| formula | case | functional | remark | result |
|---|---|---|---|---|
| amorphous Ga-Zn mixed oxide with a molar Ga-to-Zn ratio of 5:1 | O atom (bonded to 2 Ga and 1 Zn; 3.46 Å from the defect) at an O vacancy (charge 0; the missing O was bonded to 1 Ga and 2 Zn; nearest metals Ga at 1.5 Å, Zn at 1.6 Å, Zn at 2.5 Å, Ga at 3.2 Å and Ga at 3.5 Å) | LAK on r2SCAN geometries | such values missed their lab check; a learned potential made the glass | oxygen-17 quadrupolar coupling C_Q 4.54 MHz |
| amorphous In-Ga-Zn-O (In:Ga:Zn = 2:3:1) | O atom (bonded to 2 In, 1 Ga and 1 Zn; 3.14 Å from the defect) at interstitial H (charge +1; as a hydroxyl; nearest metals Ga at 2.3 Å, Ga at 2.5 Å, Ga at 2.5 Å, Ga at 2.9 Å and Zn at 3.0 Å) | HSE06 on r2SCAN geometries | such values missed their lab check; a learned potential made the glass; includes a lasting rearrangement of the glass | oxygen-17 quadrupolar coupling C_Q -3.35 MHz |
| amorphous In-Zn mixed oxide with a molar In-to-Zn ratio of 2:1 | O atom (bonded to 3 In and 1 Zn; 3.88 Å from the defect) at interstitial H (charge -1; as H on metal; nearest metals Zn at 1.6 Å, Zn at 1.7 Å, In at 2.9 Å, In at 3.3 Å and Zn at 3.6 Å) | LAK on r2SCAN geometries | such values missed their lab check; a learned potential made the glass; usually not the lowest form at this charge; includes a lasting rearrangement of the glass | oxygen-17 quadrupolar coupling C_Q 1.61 MHz |
| amorphous In-Zn mixed oxide with a molar In-to-Zn ratio of 1:3 | O atom (bonded to 4 Zn; 3.40 Å from the defect) at an O vacancy (charge +2; the missing O was bonded to 4 Zn; nearest metals Zn at 1.9 Å, Zn at 2.1 Å, Zn at 2.4 Å, Zn at 2.9 Å and Zn at 2.9 Å) | r2SCAN meta-GGA | such values missed their lab check; a learned potential made the glass | oxygen-17 quadrupolar coupling C_Q 1.84 MHz; EFG asymmetry parameter η 0.32 |
| amorphous In-Ga-Zn-O (In:Ga:Zn = 1:4:1) | O atom (bonded to 1 In and 2 Ga; 3.41 Å from the defect) at an O vacancy (charge +2; the missing O was bonded to 2 In and 1 Ga; nearest metals In at 2.3 Å, Ga at 2.7 Å, In at 2.8 Å, Ga at 3.1 Å and Ga at 3.3 Å) | r2SCAN meta-GGA | such values missed their lab check; a learned potential made the glass | oxygen-17 quadrupolar coupling C_Q 5.73 MHz; EFG asymmetry parameter η 0.67 |
| amorphous In-Ga oxide (In:Ga = 2:1) | O atom (bonded to 2 In and 1 Ga at 1.87 to 2.10 Å) (the higher in coupling of 2 such), defect-free, quenched sample 6 | r2SCAN meta-GGA | such values missed their lab check; a learned potential made the glass | oxygen-17 quadrupolar coupling C_Q 4.63 MHz; EFG asymmetry parameter η 0.58 |
| Ga$_2$O$_3$ with an amorphous structure | O atom (bonded to 3 Ga; 2.98 Å from the defect) at interstitial H (charge -1; as a hydroxyl; nearest metals Ga at 2.4 Å, Ga at 2.6 Å, Ga at 2.8 Å, Ga at 2.8 Å and Ga at 2.9 Å) | LAK on r2SCAN geometries | such values missed their lab check; a learned potential made the glass; metals trap two of the electrons | oxygen-17 quadrupolar coupling C_Q 6.03 MHz |
| amorphous In-Ga mixed oxide with a molar In-to-Ga ratio of 1:1 | O atom (bonded to 1 In and 2 Ga; 3.20 Å from the defect) at an O vacancy (charge +2; the missing O was bonded to 2 In and 1 Ga; nearest metals In at 2.1 Å, In at 2.7 Å, Ga at 3.0 Å, Ga at 3.0 Å and Ga at 3.2 Å) | HSE06 on r2SCAN geometries | such values missed their lab check; a learned potential made the glass; includes a lasting rearrangement of the glass; the sign means little, as η is near 1 | oxygen-17 quadrupolar coupling C_Q 5.04 MHz |
| amorphous In-Zn oxide (In:Zn = 5:1) | O atom (bonded to 4 In; 3.39 Å from the defect) at an O vacancy holding one H (charge +1; as H on metal; the missing O was bonded to 4 In; nearest metals In at 2.0 Å, In at 2.3 Å, In at 2.5 Å, In at 2.9 Å and Zn at 3.4 Å) | LAK on r2SCAN geometries | such values missed their lab check; a learned potential made the glass; the sign means little, as η is near 1 | oxygen-17 quadrupolar coupling C_Q 1.45 MHz |
| amorphous In-Ga-Zn oxide (In:Ga:Zn = 3:2:1) | O atom (bonded to 2 In and 1 Ga; 3.79 Å from the defect) at an O vacancy holding one H (charge -1; as H on metal; the missing O was bonded to 2 In, 1 Ga and 1 Zn; nearest metals Ga at 1.9 Å, Zn at 2.1 Å, In at 2.2 Å, In at 2.4 Å and In at 3.6 Å) | r2SCAN meta-GGA | such values missed their lab check; a learned potential made the glass; it may ionize in a larger cell; metals trap two of the electrons, and in HSE06 such forms are almost never as stable as charge +1 | oxygen-17 quadrupolar coupling C_Q 4.31 MHz; EFG asymmetry parameter η 0.66 |
| amorphous In-Ga-Zn-O (In:Ga:Zn = 2:1:3) | O atom (bonded to 1 In and 2 Zn at 1.87 to 2.10 Å), melt-quench model no. 4, without defects | r2SCAN meta-GGA | such values missed their lab check; a learned potential made the glass | oxygen-17 quadrupolar coupling C_Q 4.13 MHz; EFG asymmetry parameter η 0.16 |
| amorphous In-Zn mixed oxide with a molar In-to-Zn ratio of 1:2 | O atom (bonded to 2 In and 1 Zn; 3.02 Å from the defect) at an O vacancy (charge +2; the missing O was bonded to 2 In and 2 Zn; nearest metals Zn at 2.2 Å, In at 2.5 Å, In at 2.6 Å, Zn at 2.7 Å and Zn at 3.1 Å) | HSE06 on r2SCAN geometries | such values missed their lab check; a learned potential made the glass | oxygen-17 quadrupolar coupling C_Q 4.65 MHz |